Computed values

- orthorhombic Mn₃Co₄Ge₆ (Cmm2), (0 1 0)-oriented surface: r²SCAN surface formation energy 1.45 J/m^2
- monoclinic MnFeSi₂ (P2₁), spin-unpolarized: r²SCAN mass density 6.38 g/cm^3, cohesion energy 4.54 eV atom⁻¹, density of states at the Fermi energy 0.932 per eV per atom
- triclinic SrInO₂(NO₂) (P1): r²SCAN computed direct gap Eg^dir 1.52 eV
- rhombohedral LaCoSi₂ (R3̄m), (101̄4)-oriented surface, spin-unpolarized: r²SCAN surface formation energy 1.32 J/m^2